reaction [Mo(OH)(H₂O)₅]²⁺ ⇌ [Mo(OH)₂(H₂O)₄]⁺ + H⁺ in aqueous solution by r2SCAN-D4/SMD//B3LYP-D4 with no outer waters and a literature proton hydration energy (remark: the same calculation in ωB97M-V/SMD missed its lab check; the method's mean absolute error on like measurements is 4.0 log units) -> pKa at 25 °C 2.3
ionization of neutral La(OH)₃(H₂O)₅ in water yielding the La(OH)₄(H₂O)₂⁻ anion, H⁺ and 2 H₂O by PBE0-D3(BJ)/SMD//B3LYP-D4 with 12 explicit outer waters (remark: the same calculation in ωB97M-V/SMD missed its lab check; the method's mean absolute error on like measurements is 2.2 log units) -> pKa at 25 °C 10.9
solution-phase equilibrium [Co(C₃H₃O₄)(H₂O)₅]⁺ ⇄ [Co(C₃H₂O₄)(H₂O)₄] + H⁺ + H₂O (solvent: water), ligand, in any protonation state: malonate by r2SCAN-D4/SMD//B3LYP-D4 with no outer waters and a literature proton hydration energy (remark: the same calculation in ωB97M-V/SMD missed its lab check; the method's mean absolute error on like measurements is 4.0 log units) -> pKa at 25 °C 3.2
[In(C₃H₄N₂)(H₂O)₅]3+ = [In(C₃H₄N₂)(OH)(H₂O)₄]2+ + H+ (aqueous), ligand, in any protonation state: pyrazole by LC-ωPBE-D3(BJ)/SMD//B3LYP-D4 with no outer waters and a literature proton hydration energy (remark: the same calculation in ωB97M-V/SMD missed its lab check; the method's mean absolute error on like measurements is 4.1 log units; a structure keeps a stray imaginary mode) -> pKa at 25 °C 0.5
addition of H₂O to [TeO₂(OH)]⁻ with loss of H⁺ to form [TeO₂(OH)₂]²⁻ in aqueous media by r2SCAN-D4/SMD//B3LYP-D4 with no outer waters and a literature proton hydration energy (remark: the same calculation in ωB97M-V/SMD missed its lab check; the method's mean absolute error on like measurements is 4.0 log units) -> pKa at 25 °C 20.0
solution-phase equilibrium [CdF(H₂O)₅]⁺ ⇄ [CdF(OH)(H₂O)₃] + H⁺ + H₂O (solvent: water) by PBE0-D3(BJ)/SMD//B3LYP-D4 with 12 explicit outer waters (remark: the same calculation in ωB97M-V/SMD missed its lab check; the method's mean absolute error on like measurements is 2.2 log units) -> pKa at 25 °C 9.0
H₂O₂(aq) ⇌ H⁺(aq) + HO₂⁻(aq), ligand, in any protonation state: peroxide by r2SCAN-D4/SMD//B3LYP-D4 with no outer waters and a literature proton hydration energy (remark: the same calculation in ωB97M-V/SMD missed its lab check; the method's mean absolute error on like measurements is 3.4 log units) -> pKa at 25 °C 18.8
the aqueous equilibrium [Ru(OH)2(H2O)4]⁺ ⇌ [Ru(OH)3(H2O)3] + H⁺ by PBE0-D3(BJ)/SMD//B3LYP-D4 with 12 explicit outer waters (remark: the same calculation in ωB97M-V/SMD missed its lab check; the method's mean absolute error on like measurements is 2.2 log units) -> pKa at 25 °C 7.6
the aqueous equilibrium [TiOCl2(H2O)3] ⇌ [TiOCl2(OH)(H2O)2]⁻ + H⁺ by DLPNO-CCSD(T)/CBS//B3LYP-D4 plus ωB97M-V/SMD solvation with no outer waters and a literature proton hydration energy (remark: the same calculation in ωB97M-V/SMD missed its lab check; the method's mean absolute error on like measurements is 4.4 log units; a structure keeps a stray imaginary mode) -> pKa at 25 °C 4.7
ionization of neutral Ti(H₃SiO₄)(OH)₃(H₂O)₂ in water yielding the TiO(H₃SiO₄)(OH)₂⁻ anion, H⁺ and 2 H₂O, ligand, in any protonation state: silicate by ωB97M-V/SMD//B3LYP-D4 with no outer waters and a literature proton hydration energy (remark: this method missed its lab check; the method's mean absolute error on like measurements is 4.1 log units) -> pKa at 25 °C 2.4, standard Gibbs energy of reaction at 25 °C 13.9 kJ/mol
the aqueous equilibrium [MoO3(C2H4NO2)(H2O)]⁻ ⇌ [MoO3(C2H4NO2)(OH)]²⁻ + H⁺, ligand, in any protonation state: glycinate by ωB97M-V/C-PCM//B3LYP-D4 with no outer waters and a literature proton hydration energy (remark: the same calculation in ωB97M-V/SMD missed its lab check) -> pKa at 25 °C 12.3
aqueous equilibrium [CdF3(H2O)2]⁻ ⇌ [CdF3(OH)]²⁻ + H2O + H⁺ by PBE0-D3(BJ)/SMD//B3LYP-D4 with no outer waters and a literature proton hydration energy (remark: the same calculation in ωB97M-V/SMD missed its lab check; the method's mean absolute error on like measurements is 4.1 log units) -> pKa at 25 °C 14.5
the aqueous equilibrium [Ni(C6H5O7)(H2O)3]⁻ ⇌ [Ni(C6H5O7)(OH)(H2O)2]²⁻ + H⁺, ligand, in any protonation state: citrate by ωB97M-V/SMD//B3LYP-D4 with 12 explicit outer waters (remark: this method missed its lab check; the method's mean absolute error on like measurements is 1.6 log units) -> pKa at 25 °C 10.9, standard Gibbs energy of reaction at 25 °C 62.4 kJ/mol
reaction [AsO(OH)₂]⁻(aq) ⇌ [AsO₂(OH)]²⁻(aq) + H⁺(aq) by LC-ωPBE-D3(BJ)/SMD//B3LYP-D4 with no outer waters and a literature proton hydration energy (remark: the same calculation in ωB97M-V/SMD missed its lab check; the method's mean absolute error on like measurements is 4.1 log units) -> pKa at 25 °C 24.7
reaction [Ru(C₄H₅O₆)(H₂O)₄]²⁺ ⇌ [Ru(C₄H₄O₆)(H₂O)₄]⁺ + H⁺ in aqueous solution, ligand, in any protonation state: L-tartrate by r2SCAN-D4/SMD//B3LYP-D4 with 12 explicit outer waters (remark: the same calculation in ωB97M-V/SMD missed its lab check; the method's mean absolute error on like measurements is 2.6 log units) -> pKa at 25 °C -2.7
dissociation of aqueous [Ge(OH)₂(H₂O)] into H⁺ and [Ge(OH)₃]⁻ by PBE0-D3(BJ)/SMD//B3LYP-D4 with no outer waters and a literature proton hydration energy (remark: the same calculation in ωB97M-V/SMD missed its lab check; the method's mean absolute error on like measurements is 4.1 log units) -> pKa at 25 °C 7.3
reaction [Si(C₆H₄O₂)(OH)₃]⁻(aq) ⇌ [SiO(C₆H₄O₂)(OH)₂]²⁻(aq) + H⁺(aq), ligand, in any protonation state: catecholate by ωB97M-V/C-PCM//B3LYP-D4 with no outer waters and a literature proton hydration energy (remark: the same calculation in ωB97M-V/SMD missed its lab check) -> pKa at 25 °C 24.6
ionization of neutral Ti(OH)₄(H₂O)₂ in water yielding the TiO(OH)₃⁻ anion, H⁺ and 2 H₂O by ωB97M-V/SMD//B3LYP-D4 with 12 explicit outer waters plus a DLPNO-CCSD(T) correction found without them (remark: the same calculation in ωB97M-V/SMD missed its lab check; the method's mean absolute error on like measurements is 1.9 log units) -> pKa at 25 °C 0.7
dissociation step [WO₂(OH)(H₂O)₃]⁺ = [WO₂(OH)₂(H₂O)₂] + H⁺ (aqueous) by PBE0-D3(BJ)/SMD//B3LYP-D4 with no outer waters and a literature proton hydration energy (remark: the same calculation in ωB97M-V/SMD missed its lab check; the method's mean absolute error on like measurements is 4.1 log units) -> pKa at 25 °C -4.9
C₆H₁₅NO₃(aq) ⇌ H⁺(aq) + C₆H₁₄NO₃⁻(aq), ligand, in any protonation state: triethanolamine by r2SCAN-D4/SMD//B3LYP-D4 with no outer waters and a literature proton hydration energy (remark: the same calculation in ωB97M-V/SMD missed its lab check; the method's mean absolute error on like measurements is 3.4 log units) -> pKa at 25 °C 18.4
aqueous-phase deprotonation [Pb(H₂O)₆]²⁺ → [Pb(OH)(H₂O)₄]⁺ + H⁺ + H₂O by ωB97M-V/SMD//B3LYP-D4 with no outer waters and a literature proton hydration energy (remark: this method missed its lab check; the method's mean absolute error on like measurements is 4.1 log units) -> pKa at 25 °C 5.1, standard Gibbs energy of reaction at 25 °C 29.3 kJ/mol
dissociation of aqueous [MoO₂(C₂H₄NO₂)(C₂H₅NO₂)(OH)] into H⁺ and [MoO₃(C₂H₄NO₂)(C₂H₅NO₂)]⁻, ligand, in any protonation state: glycinate by LC-ωPBE-D3(BJ)/SMD//B3LYP-D4 with no outer waters and a literature proton hydration energy (remark: the same calculation in ωB97M-V/SMD missed its lab check; the method's mean absolute error on like measurements is 4.1 log units) -> pKa at 25 °C 7.8
dissociation of aqueous [CrF₃(H₂O)₃] into H⁺ and [CrF₃(OH)(H₂O)₂]⁻ by PBE0-D3(BJ)/SMD//B3LYP-D4 with no outer waters and a literature proton hydration energy (remark: the same calculation in ωB97M-V/SMD missed its lab check; the method's mean absolute error on like measurements is 4.1 log units; a structure keeps a stray imaginary mode) -> pKa at 25 °C 9.2
dissociation of aqueous C₃H₁₁N₂⁺ into H⁺ and C₃H₁₀N₂, ligand, in any protonation state: 1,3-diaminopropane by r2SCAN-D4/SMD//B3LYP-D4 with 12 explicit outer waters (remark: the method's mean absolute error on like measurements is 2.0 log units) -> pKa at 25 °C 8.5